Computed values

V5MoSi2 (P-4m2) was studied in PET-OMat-S (machine-learned potential), where its atomic volume equals 13.3 A^3/atom. alpha-Si3N4 (P31c) (+5.4% shear strain between [0001] and [11-20]) was studied in GFN1-xTB (tight binding), where its CBM effective mass equals 0.96 mₑ. In the lab, Si3N4 (amorphous) shows an electron mass of 0.5 m_e (film, approximate value). CdHg3S3Te (R3m, #160) was studied in N12, where its lowest ω_opt(Γ) (< 0 if imaginary) equals 24.04 cm⁻¹. Within TM, Co3GeO4 (I-42m, #121) is found to have a net magnetization of 0.91 μB per atom. Within r2SCAN, MnFe11Ir4 (Pm-3m) is found to have a calculated energy gap of 0.00 eV. Within r2SCAN+D3(BJ), Ni3GeSe2 (P63/mmc, #194) is found to have a crystallographic density Dx of 7.104 g cm⁻³, a ⟨dNN⟩ of 2.343 Å, an a-axis lattice constant of 3.840 Å, a unit-cell parameter c of 14.89 Å and a mean Se-site bond distance (CN = 4) of 2.418 Å. Within r2SCAN, anatase-type SnO2 is found to have a B0 of 165 GPa. Measurements on SnO2 (cassiterite (rutile structure), P42/mnm) find a bulk modulus of 212.3 GPa (298 K, adiabatic). Within PBEsol, Y3GaO (Pm-3m, #221) is found to have a B0 of 93 GPa. Within MACE-MPA-0 (machine-learned potential), CaAuAs (P-6m2, #187) (+2.4% uniaxial strain along [1-100], other dimensions held) is found to have a strain energy per atom of 4.982 meV atom⁻¹ and a uniaxial stress (+ tensile, − compressive) of 2.755 GPa. In4GaAs5 (I-4, #82) was studied in WC (remark: doubtful: it includes the strain energy of another functional's geometry), where its E_form equals -0.21 eV per atom. Hf2S3Te (P3m1, #156) was studied in rev-vdW-DF2 (remark: without LO-TO splitting), where its highest Γ-point phonon frequency equals 317 cm⁻¹. BaAgSi6 (P4/mmm, #123) was studied in PBEsol, where its average DOS within approximately ±0.2 eV of the Fermi level equals 0.336 states/eV per atom. CuTi2Te4 (C2/m, #12) was studied in HSEsol+SOC, where its average DOS within approximately ±0.2 eV of the Fermi level equals 0.513 states/eV per atom. Within r2SCAN, Zr3Ru2Cu (P4/mmm) is found to have an atomic volume of 17.3 A^3/atom. ZrIrCo4 (F-43m, #216) (+0.5% uniaxial strain along [001]) was studied in OFR2, where its net magnetization equals 1.03 μB per atom. Within PBEsol, Fe3B2 (P4/mbm) (at 3 GPa) is found to have a net magnetization of 0.99 μB per atom. Sr2Au3AlGe4 (P-4m2, #115) was studied in LDA (remark: doubtful: it includes the strain energy of another functional's geometry), where its E_form equals -0.56 eV per atom. Within LDA, CS2 (Pbcn) is found to have a calculated energy gap of 2.98 eV. Within MS1, Ce2GeCl2 (P-3m1, #164) is found to have a net magnetization of 0.40 μB per atom. Ba2AlTaO6 (Fm-3m, #225) was studied in SevenNet-0 (machine-learned potential), where its lowest ω_opt(Γ) (< 0 if imaginary) equals 125.8 cm⁻¹. Cu3AsSe4 (P-43m, #215) (-3% uniaxial strain along [001]) was studied in vdW-DF-C09, where its average DOS within approximately ±0.2 eV of the Fermi level equals 0.490 states/eV per atom, its strain energy per atom equals 1.680 meV atom⁻¹ and its uniaxial stress (+ tensile, − compressive) equals -0.801 GPa. Cu3AuMg6 (Amm2, #38) was studied in SevenNet-l3i5 (machine-learned potential), where its B0 equals 56 GPa. Within WC, TiVN2 (R-3m) (+2.4% uniaxial strain along [11-20], other dimensions held) is found to have a calculated energy gap of 0.00 eV. Within r2SCAN, C2HCl5 (P21/c, #14) is found to have a calculated Eg^dir of 5.324 eV.